r²SCAN predicts that a (0001) slab of MgGa2 (about 10 Å thick, with Sn for the outermost Ga) has a work function Φ of 4.6 eV.
r²SCAN+SOC gives Sc3IrRh2Sn3(10-10) surface (P-62m, hexagonal) (12.8 Å film) a work function Φ of 4.1 eV.
HSE06 gives BaNiCu2(11-20) surface (R-3m, rhombohedral) (8.3 Å film) (remark: doubtful) a work function Φ of 2.7 eV.
TM gives the (100) surface of RuN2 (Pnnm) (8.1 Å film) a work function Φ of 4.5 eV.
PBEsol gives CuPtSb(110) surface (F-43m, cubic) (10.7 Å film) a work function Φ of 4.8 eV.
PBEsol predicts that Sc2SiSe(110) surface (Cmcm, orthorhombic) (7.6 Å film) has a work function Φ of 2.8 eV.
HSEsol gives a sheet of Ni5SnSe2 (I4/mmm) (2 layers) a work function Φ of 5.1 eV.
PBEsol gives VRhNiZn(110) surface (P4mm, tetragonal) (7.7 Å film) a work function Φ of 4.9 eV.
r²SCAN gives ZrPt2Si2(100) surface (P4/nmm, tetragonal) (7.8 Å film) a work function Φ of 4.5 eV.
r²SCAN gives La2Rh3Ge(10-10) surface (P63/mmc, hexagonal) (4.9 Å film) a work function Φ of 2.8 eV.
r²SCAN predicts that ScRhAs(001) surface (Pnma, orthorhombic) (7.5 Å film) has a work function Φ of 3.4 eV.
MS0 gives Ta3Cr(110) surface (P4/mmm, tetragonal) (4.5 Å film) a work function Φ of 4.5 eV.
PBEsol predicts that Nb2IrAl3(10-10) surface (P63/mmc, hexagonal) (4.5 Å film) has a work function Φ of 3.9 eV.
MGGAC gives a (100) slab of SrMgAg (about 8 Å thick (on the ordered crystal's own axes), with Pt for the outermost Ag) a work function Φ of 3.4 eV.
HSE06 gives a (010) slab of NbPd2 (about 10 Å thick, with Ag for the outermost Pd) a work function Φ of 4.1 eV.
v2-sregTM predicts that RhPt3(111) surface (Pm-3m, cubic) (4.5 Å film) has a work function Φ of 5.6 eV.